Calculated properties

hybrid DFT (HSE06) gives tetragonal Sr$_{2}$CdSe$_{2}$F$_{2}$ (P$\bar{4}$m2) (at the lattice parameters of Ba$_{2}$CdSe$_{2}$F$_{2}$) a computed electronic band gap of 2.40 eV.
B1WC gives FrPtH (Cmcm) a computed electronic band gap of 1.43 eV.